Computed values

* single Ir atom adsorbed on monolayer 1T-HfS2, with any surface reaction taken into account: PBEsol (remark: the same calculation in r2SCAN+rVV10 missed its lab check; it reacts with the surface, and a lower structure may well be missing) −E_ads, relative to the free atom (positive for stable adsorption) 6.15 eV
* Si(100)-(2×1):F with one F per dimer atom, etch step (*Si)2(*SiF)SiF + NH3(g) → (*Si)2(*SiF)Si(NH2) + HF(g) (NH3 replacing F), 1.18 nm² slab model: r²SCAN+rVV10 change in supercell dipole along the outward surface normal, from the pre-reaction surface to the post-reaction surface free of gaseous products 0.37 e Å
* HBr on the bare (110) surface of rutile SnO2, coverage 0.78 per nm², reacted: split into Br (on Sn) and H (on O), 1 Br-H bond opened: r²SCAN+rVV10 change in nonlocal dispersion energy on adsorption -0.22 eV
* amorphous Al2O3 with 7.2 OH per nm², MoCl5 adsorbed on a full inhibitor layer of methanethiol (bound by MeSH + OH* → CH3S* + H2O; 4.5 per nm²), less one molecule per cell,, 1.11 nm² cell: transition-state theory on rev-vdW-DF2//r²SCAN+rVV10 (remark: not checked against measurements; one patch of a glass that a learned potential made; the slab has a lower form; with estimated vibrations) Arrhenius activation energy for molecular desorption (400 °C) 1.43 eV, log10(k_des/s⁻¹) for molecular desorption at 250 °C 5.6, log10(k_des/s⁻¹) for molecular desorption at 400 °C 8.7, log10(k_des/s⁻¹) for molecular desorption at 550 °C 10.7
* In2PtSr (Cmcm, #63), r²SCAN geometry, a < c < b setting: r²SCAN with spin–orbit coupling resistivity–mean free path product for transport along a, constant-λ approximation 18.8 ×10⁻¹⁶ Ω m², product of bulk resistivity and electron mean free path for current along b, with constant mean free path 28.3 ×10⁻¹⁶ Ω m², (ρ₀λ)_c, constant mean free path 17.1 ×10⁻¹⁶ Ω m², resistivity-mean free path product ρλ in the constant-λ approximation (from the orientationally averaged conductivity) 20.4 ×10⁻¹⁶ Ω m²
* CH3N(CH3)NH* on N/Ti-terminated TiN(100): rev-vdW-DF2 net Bader charge of the adsorbate -0.56 e, work-function difference between the surface with and without the adsorbate, one adsorbate per 1.07 nm² -0.34 eV, highest harmonic vibrational frequency of the adsorbate 3294 1/cm
* amorphous In-Ga-Zn oxide (In:Ga:Zn = 5:1:3), Zn atom (bonded to 5 O; 3.86 Å from the defect) at an O vacancy holding two H (charge 0; as two H on metals; the missing O was bonded to 3 In and 1 Ga; nearest metals Ga at 1.9 Å, In at 2.3 Å, In at 2.3 Å, In at 2.4 Å and In at 3.5 Å): LAK on r²SCAN geometries (remark: such values missed their lab check; a learned potential made the glass) ⁶⁷Zn NMR quadrupolar coupling parameter C_Q -7.1 MHz
* amorphous Si40O40N18C10H14 cell representing SiOCN with 11 at.% H, reaction Si-O + H2 → Si-H + H-O of one molecule with one Si-O bond, at one 1.68 Å bond picked for a low transition state, with the attacked Si bonded to 2 O, 1 N and 1 C, and the leaving O to 2 Si at an angle of 153° to the bond: r²SCAN on r²SCAN+rVV10 geometries (remark: the same calculation in r2SCAN+rVV10 missed its lab check on reaction energies; the glass is a bond-switching model) energy of reaction from the separated gas molecule and glass, negative when energetically favored 0.56 eV
* InGaZnO4 (amorphous), In atom (bonded to 5 O; 3.47 Å from the defect) at interstitial H (charge -1; as H on metal; nearest metals Ga at 1.6 Å, Ga at 2.1 Å, Zn at 3.3 Å, In at 3.3 Å and Ga at 3.3 Å): LAK on r²SCAN geometries (remark: such values missed their lab check, which had only other elements; a learned potential made the glass; usually not the lowest form at this charge; the sign means little, as η is near 1) ¹¹⁵In nuclear quadrupole coupling constant (C_Q) -196 MHz
* Mo(N(CH3)2)3(NH2) adsorbed on Mo/N-terminated β-Mo2N(001): rev-vdW-DF2 (remark: this method missed its lab check) E_form using solid Mo and CH4, NH3 and H2 gases as references 2.16 eV
* Br-adsorbed Pt(111) (θ = 7.5 Br/nm², initially adsorbate-free surface), A = 0.80 nm² per surface cell: r²SCAN+rVV10 (remark: a rebuilt layer, which a real surface needn't reach; r2SCAN+rVV10's magnetism here may be an artefact) mean Bader charge of added Br bonded to 2 Pt -0.16 e, mean Br-Pt bond length for added bromine bonded to 2 Pt 2.482 angstrom
* gaseous Ta(NtBu)⁺, singlet, cation of: (tert-butylimido)tantalum: r²SCAN-D4//ωB97X-D3(BJ) (remark: a ground state's spin is unsure) singlet–triplet electronic energy gap (ET − ES) -0.06 eV
* wurtzite AlN with Li on 4.17% of the cation sites and Si on 8.33% of the cation sites, stress-free, one quasi-random Al42Si4Li2N48 cell: r²SCAN+rVV10 (Z*11 + Z*22)/2 of N, mean, with axis 3 along c -2.52 e, average Born effective charge of N along the c axis -2.67 e
* α-cristobalite SiO2(101) with 4.9 single silanols per nm², C atom (bonded to H, O and 2 C; one of 3 alike) of intact adsorbed Al(OiPr)3, coverage 0.61 per nm²: r²SCAN+rVV10 internuclear distance of the carbon-hydrogen bond 1.10 angstrom, internuclear distance of the carbon-oxygen bond 1.41 angstrom, length of the C–C bond 1.52 angstrom, Δz above the uppermost heavy atom of the adsorbate-free surface 3.1 angstrom
* GaN, N-on-Ga antisite, μ_tot(q = +3) = 1 μB, μ_tot(q = +2) = 0 μB: HISS (remark: such barriers missed their lab check, and real ones can be far lower) classical electron capture barrier at charge +3 from the configuration coordinate diagram 2.36 eV, Marcus barrier for electron capture in charge state +3 2.13 eV, hole capture barrier Eb (classical, CCD, initial charge state q = +2) 0.00 eV, activation barrier for capture of a hole at charge +2, Marcus model 0.00 eV
* non-polar orthorhombic (Pbcn) HfO2 with Be on 6.25% of the cation sites and compensating vacancies on 3.12% of the O sites, stress-free, one quasi-random Hf30Be2O62 cell: PBEsol (remark: not checked against measurements) energy relative to the polar orthorhombic Pca2_1 phase 62.1 meV per formula unit
* polar Pca2₁ phase of HfO2 with 6.25 cat.% C, σ = 0, Hf30C2O64 SQS (one configuration), monodomain, direction 1 = longest axis, direction 3 = +P defined from the fluorite structure: r²SCAN+rVV10 (remark: not checked against measurements) elastic modulus C11 369 GPa, elastic modulus C22 378 GPa, elastic modulus C33 391 GPa, elastic modulus C23 129 GPa, elastic modulus C13 117 GPa, elastic modulus C12 136 GPa
* elementary step SiClCH3* + * → SiCH3* + Cl* on Cu(111): optB88-vdW//rev-vdW-DF2 (remark: the same calculation in rev-vdW-DF2 missed its lab check) activation energy from the adsorbed reactant 0.32 eV
* H loss from cyclo[C(CHCH)CHCHCHCH]* to the surface, giving cyclo[C(CCH)CHCHCHCH]* + H*, on Al/Co-terminated CoAl(110): RPBE//rev-vdW-DF2 activation energy from the adsorbed reactant 0.80 eV
* gas-phase dissociative electron attachment e⁻ + AsMe2Ph → AsMe2⁻ + Ph: PBE0-D3(BJ)//ωB97X-D3(BJ) (remark: not checked against measurements) thermochemical onset at 0 K 2.56 eV
* CoSi (P213, #198), O bound to the Si vacancy, oxygen with 1 Si and 3 Co in its coordination shell: r²SCAN ħω_min of the three O normal modes (frozen host) 50 meV, energy quantum of the second-highest of the three localised oxygen vibrations with the host held fixed 64 meV, highest of the three localised-mode energies of oxygen (frozen host) 67 meV
* the reaction CH2C* → CH2* + C* on Hf/N-terminated HfN(100): harmonic transition-state theory on r²SCAN+rVV10//rev-vdW-DF2 (remark: the same calculation in rev-vdW-DF2 missed its lab check on barriers; the program warned about an electronic state; the barrier may be too low, as DFT didn't follow the whole path) base-10 logarithm of the forward reaction rate constant in s⁻¹ at 200 °C -3.3, base-10 logarithm of the forward reaction rate constant in s⁻¹ at 300 °C -0.5, base-10 logarithm of the forward reaction rate constant in s⁻¹ at 400 °C 1.5, lg(k_rev/s⁻¹) at 300 °C, site-normalised, unit coverages 3.3
* clean Si(001)-2×1, with one C atom in the nearest like top site that isn't bonded to the site, reaction SiH3CH3(g) → SiH2CH3* + H* (dissociative adsorption) at the two atoms of one dimer (bare Si and bare Si), 2.36 nm² cell: HSE06-D3(BJ)//r²SCAN+rVV10 (remark: not checked against measurements) adsorption energy prior to reaction, negative for binding -0.65 eV, energy of the product relative to the separated reactants -2.43 eV
* reaction Ni(iPr-amd)2* → Ni(iPr-amd)* + iPr-amd* on Al/Ni-terminated NiAl(110), iPr-amd: N,N'-diisopropylacetamidinate: harmonic transition-state theory on RPBE//rev-vdW-DF2 (remark: the barrier may be far too high, as the path may not begin at the reactant's lowest pose; only an estimate, as no saddle converged) lg(k_rev/s⁻¹) at 300 °C, site-normalised, unit coverages -14.3, log10 of the reaction probability per gas-surface collision at 300 °C -27.4
* Ta-site Ag in amorphous Ta50C25N25, arithmetic mean over sites: r²SCAN (remark: not checked against measurements; a learned potential made the glass) ΔE_sub, reference: bulk Ag, bulk Ta 2.87 eV
* an O vacancy near the interface of amorphous HfO2 on amorphous InGaZn4O7, 6.6 Å into the amorphous InGaZn4O7 from interface 2, total charge 0, reaction: the O vacancy + H2 → 2 H on its cations: r²SCAN (remark: one path at one site in one model; not checked against measurements) activation barrier in the forward direction 0.80 eV, activation energy for the reverse reaction, Ea,r 1.29 eV, reaction energy -0.50 eV
* RuCpEt(CO)2 adsorbed on Ru(0001), with a quarter layer of O in hcp hollows (2×2), molecular adsorption, coverage 0.99 nm⁻²: r²SCAN+rVV10 (remark: at best metastable, as a reacted form is lower in r2SCAN+rVV10) shortest bond from adsorbate C to surface Ru 2.17 angstrom, shortest bond from adsorbate O to surface Ru 2.15 angstrom, largest change in Ru-C bond length on adsorption 0.137 angstrom, largest change in C-O bond length on adsorption 0.087 angstrom, largest change in d(C–C) from the free to the adsorbed molecule -0.024 angstrom
* monoclinic HfO2 (P21/c), F on O's site, threefold O site, charge -1: r²SCAN shortest F–Hf interatomic distance 2.10 angstrom, F–Hf distance to the 2nd nearest Hf atom 2.18 angstrom, d(F–Hf) for the 3rd nearest Hf atom 2.25 angstrom, shortest F–O interatomic distance 2.50 angstrom, F–O distance to the 2nd nearest O atom 2.56 angstrom
* zinc-blende Si0.5Ge0.5, Si vacancy paired with a C-for-Si substitution, an ordered alloy, charge +1, spin 1/2, about Cs symmetry, nucleus: Si with 4 Ge at 2.40 to 2.42 Å, 6.33 Å from the atom with the most spin: r²SCAN on HSE06 geometries (remark: sensitive to the k-mesh) atomic spin population (Voronoi partitioning) 0.029 electrons
* Ge dangling bond (backed by two Si and one Ge) with added H near the interface of SiO2 on relaxed Si0.75Ge0.25(001), within Si0.75Ge0.25, 1.4 Å from interface no. 1: HISS (remark: one site in one model; a lower structure may be missing; the same calculation in HSE06 missed its lab check) passivation reaction energy Er (products minus reactants) using H2 molecules as the reference, with the Fermi level halfway between the Si0.75Ge0.25 band edges -0.87 eV
* amorphous Ga-Zn-O with Ga:Zn = 1:2, Ga atom (bonded to 4 O; 3.90 Å from the defect) at interstitial H (charge +1; as a hydroxyl; nearest metals Zn at 2.5 Å, Zn at 2.5 Å, Zn at 2.5 Å, Zn at 2.9 Å and Ga at 2.9 Å): LAK on r²SCAN geometries (remark: such values missed their lab check; a learned potential made the glass; the sign means little, as η is near 1) C_Q (e²qQ/h) of ⁷¹Ga 16.1 MHz
* amorphous In-Ga-O with In:Ga = 2:1, O atom (bonded to 2 In and 1 Ga; 3.46 Å from the defect) at an O vacancy holding two H (charge +2; as one H on metal and a hydroxyl; the missing O was bonded to 3 In and 1 Ga; nearest metals In at 2.1 Å, Ga at 2.1 Å, In at 2.4 Å, In at 2.6 Å and In at 3.3 Å): r²SCAN (remark: such values missed their lab check; a learned potential made the glass) C_Q (e²qQ/h) of ¹⁷O 4.40 MHz, ηQ 0.36